formula; space group; case; theory; average volume per atom [Å^3/atom]
GeSi3O8; C2/m; -1% biaxial strain in the (100) plane; DFT-PBEsol; 8.2
MgO6WZn2; I4/m; -; PET-MAD-S 1.6 (machine-learned potential); 10.8
HgS2SeZn2; Cm; -; DFT (LDA); 21.3
O6RuSnSr2; C2/m; -; DFT-PBE; 13.1